Mn4ScSi2 (P42/mnm); r2SCAN; volume dependence of the magnetic moment, ∂ln m/∂ln V: 1.73; incompressibility K: 60.7 GPa
KAtCl4 (I4/mcm); r2SCAN+rVV10; electron occupation of the 3p subshell per potassium atom: 6.0; occupied K 3p band center relative to the valence band maximum: -11.64 eV; electron occupation of the 6p subshell per astatine atom: 3.8; electron occupation of the 3p subshell per chlorine atom: 5.5; occupied Cl 3p band center relative to the valence band maximum: -1.82 eV